Simulation summary

Na4P2Se6 in P-1, #2 was studied in r2SCAN+rVV10, where its volume equals 25.2 Å³/atom. Within HSE, Mg7Ni4V3O16 in P2/m (remark: the magnetic order is undecided) is found to have a net moment of 0.10 μB/atom.